* vacancy-ordered double perovskite cesium tin(IV) bromide: PBEsol E_f -1.4 eV per atom
* Sc3RhAl3Si2 (P-62m), (10-10) surface, 5.7 Å film: PBEsol electron work function 3.6 eV
* MgSnP, slab model of the (100) surface, about 9 Å thick (on the ordered crystal's own axes): mTASK (remark: doubtful) DOS within ~0.2 eV of EF 0.274 states/eV per atom
* CaScHf2N4 (#74): r2SCAN DOS within ~0.4 eV of EF 0.158 states/eV per atom
* Ca9Sn3O2 (P-3m1), neutral Sn vacancy (site 2 of 2), 28-atom cell, from the pure elements: SOGGA11 (remark: doubtful: it includes the strain energy of another functional's geometry) defect formation enthalpy ΔHf 4.3 eV
* Mg4La2NiAu (#38), neutral Mg vacancy defect (next to 1 Au, 5 La, 4 Mg and 2 Ni), 32-atom cell, from the pure elements: PET-OMAD-S (machine-learned potential) defect formation enthalpy ΔHf 1.0 eV
* Li5CaZn5Sn (#8): SG4 DOS within ~0.4 eV of EF 0.357 states/eV per atom
* MgHf2Ni4Al(11-20) surface (#164), 10.3 Å film: HSEsol calculated Eg 0.0 eV
* inverse Heusler Mn2CoGe(110) surface (#216), 6.0 Å film: PBEsol (remark: doubtful) average nearest-neighbor distance ⟨dNN⟩ 2.389 Å, vertical distance between the film's topmost and bottommost nuclei 4.318 Å, minimum interatomic distance 2.331 Å
* Zn3HgS3Te (#38): r2SCAN CBM effective mass 0.13 m_e
* La2Ru2Ir2AsP3 (#5): rVV10+SOC atomic volume 19 A^3/atom
* Y4CSeS2 (#10), P substitutional on Se, 25% P: HSE06 DOS within ~0.4 eV of EF 0.232 states/eV per atom
* NbMoW12Al2 (#12): HSE06 DOS within ~0.4 eV of EF 0.436 states/eV per atom, MoW6Al–NbW6Al mixing energy (R-3m endmembers as reference) -0.700 meV atom⁻¹
* NbTe4 (C2/c), Pb substituting for Nb, 1 in 6: HSE06 calculated energy gap between occupied and unoccupied states 0.000 eV
* SnNbVS6 (#156), P substitutional on S (site 5 of 6), 4.17% P: PBEsol+DMFT (remark: doubtful: the cells may differ in a second way, such as a distortion that only some of them made, so their differences needn't come from the stated change) largest long-lived d-shell local moment in the paramagnetic state 1.097 Bohr magnetons, instantaneous d-shell moment (maximum over sites) 1.996 Bohr magnetons
* MgCu2Zn4(10-11) surface (#166), 10.8 Å film: BEEF-vdW (remark: doubtful: the cells may differ in a second way, such as a distortion that only some of them made, so their differences needn't come from the stated change) DOS within ~0.2 eV of EF 0.307 states/eV per atom
* Pt5Ag3 (#65): LDA DOS within ~0.4 eV of EF 0.859 states/eV per atom
* CoPd3Si4 (Pm), Bi substituting for Si (site 4 of 4), 1 in 16: r2SCAN ΔE_sub 2.2 eV
* W2S3Te (#12): r2SCAN+D3(BJ) CBM effective mass 0.56 m_e
* Pt3Ni (I4/mmm), (100) surface, 3.8 Å film: PBEsol electron work function 5.6 eV
* Co4Ag4CuRu3 (#8): PBEsol atomic volume 14 A^3/atom
* rhombohedral barium bismuth oxide (#148), P substitutional on O, 1 in 18: r2SCAN+D3(BJ) calculated energy gap between occupied and unoccupied states 0.000 eV
* Ga2Al3As5(010) surface (#8), 4.0 Å film: HSE06 E_vac − E_CBM 3.5 eV
* ZrMoCN (#143), neutral Mo antisite on the Zr site (3-fold site), 36-atom cell, from the pure elements: TPSS (remark: doubtful: it includes the strain energy of another functional's geometry) defect formation enthalpy ΔHf 1.0 eV
* Ti5RhSb2(101) surface (#140), 9.2 Å film: PBEsol electron work function 3.9 eV
* LiBaBi(100) surface (#129), 12.4 Å film: r2SCAN E_vac − E_CBM 1.9 eV
* MgScIrNi (F-43m), Fe substituting for Ir, 1 in 8: r2SCAN+rVV10 ΔE_sub 2.8 eV
* La2Hf3O9 (#197), vanadium substitutional on Hf, 1 in 6: PBEsol total spin moment per cell 1 Bohr magnetons, largest on-site spin moment 0.730 Bohr magnetons
* Sc3Se (#62), neutral interstitial Sc, 32-atom cell, Se-rich: HSE06 (remark: doubtful: it includes the strain energy of another functional's geometry) defect formation enthalpy ΔHf 4.1 eV
* MnNiN2(110) surface (#122), 6.0 Å film: r2SCAN+rVV10 DOS within ~0.2 eV of EF 0.538 states/eV per atom
* Zr2CoPt (#26): HSE06 DOS within ~0.4 eV of EF 0.562 states/eV per atom
* Mg2Sc2Pd (#139), neutral Sc antisite on the Pd site, 25-atom cell, from the pure elements: rMS-RPBEl (remark: doubtful: it includes the strain energy of another functional's geometry) defect formation enthalpy ΔHf 2.7 eV